Computed values

| compound | symmetry | system | method | result |
|---|---|---|---|---|
| Fe2PtPd3Ni2 | Amm2 | constrained to the Fe2CoPd3Ni2 lattice | GGA-PBEsol | N(E) within ~0.2 eV of E_F 0.836 states/eV per atom; spin polarization near E_F -60.69 %; largest single-site spin moment (m_max) 3.029 μ_B |
| rock-salt HfN | Fm-3m | - | PBE+SOC | N(E) within ~0.2 eV of E_F 0.300 states/eV per atom; average band velocity magnitude at E_F 10.77 10⁵ m/s |
| CaCuP | P63/mmc | -1% biaxial strain in the (0001) plane | r²SCAN | N(E) within ~0.2 eV of E_F 0.128 states/eV per atom; elastic strain energy 2.798 meV atom⁻¹; mean in-plane stress (negative in compression) -2.233 GPa |
| hexagonal NiSe | P63/mmc | +2% equibiaxial strain in (11-20) | LAK | N(E) within ~0.2 eV of E_F 0.574 states/eV per atom |